First-principles data

Ag2InGe (space group Pmma) by DFT-r2SCAN → formation energy 0.00 eV per atom
nickel niobate (space group P42/mnm) by r2SCAN+U → formation energy -2.62 eV per atom
Cu2SnO5 (space group P1) by r2SCAN+rVV10 → net magnetic moment 0.09 μB per atom
CoNi3B2 (space group Fmm2), double counting: fixed, bands: r2scan, kelvin: 600 by r2SCAN+DMFT at 600 K with a fixed double counting, paramagnetic → paramagnet's gap by DMFT 0.0 eV
VWN3 (space group P3m1) by DFT-r2SCAN → net magnetic moment 0.01 μB per atom
HfV2Co (space group Pmn21) by DFT-r2SCAN (remark: the magnetic order is undecided) → largest atomic moment 1.29 μB, magnetisation 0.09 T, size of the spin polarisation at Fermi level 15 %
SrTa3O4 (space group Pbcm) by DFT-r2SCAN → formation energy -2.46 eV per atom
FrRb2As (space group Fm-3m) by DFT-r2SCAN → net magnetic moment 0.00 μB per atom
WCr2Be4B4 (space group I4/mmm) by DFT-r2SCAN → shear modulus 195 GPa, Young's modulus 444 GPa
Sb5B24O2N22Br6F (space group P1) by DFT-HSE06 → calculated band gap 1.09 eV
WMoS8 (space group P1) by r2SCAN+D4 → density 3.81 g/cm³, energy above competing phases 21 meV/atom
Be2(BO3)(NO3) (space group Ama2) by r2SCAN+rVV10 → bulk modulus 90 GPa
ScCoPdSn (space group P4/nmm), (113) surface by DFT-r2SCAN → work function 3.92 eV
Ti3Fe2Rh3Sn3 (space group P3m1) by DFT-PBEsol → density 8.89 g/cm³, energy above competing phases 18 meV/atom, states at Fermi level 0.63 per eV per atom
Ba3SrAl2Os2O12 (space group Pn-3m) by DFT-r2SCAN → magnetisation with spins free to turn 0.00 T, net moment per magnetic atom with spins free to turn 0.00 μB
B2CO (space group Pmn21) by DFT-r2SCAN → volume 7.2 Å³ per atom
K4CdAsP (space group R3m) by DFT-r2SCAN → bulk modulus 17 GPa
VSn4 (space group Cmmm) by DFT-r2SCAN → formation energy -0.03 eV per atom
FeCr3Te6 (space group P-31c) by DFT-r2SCAN → bulk modulus 45 GPa
ZrCo2Zn (space group Fm-3m) by DFT-r2SCAN → bulk modulus 131 GPa
LaAgRuO4 (space group P-1) by DFT-r2SCAN → formation energy -1.82 eV per atom
Sr4Tc5O15 (space group R-3m) by DFT-r2SCAN → net magnetic moment 0.00 μB per atom
ScAlO3 perovskite (space group Pnma) by AFQMC on cohesion (with the RPA's size correction) → cohesive energy by AFQMC 6.75 eV per atom, share of the cohesive energy that comes from correlation 30 %
Li2Mn5Al3 (space group R-3m) by DFT-r2SCAN (remark: the magnetic order is undecided) → net magnetic moment 0.25 μB per atom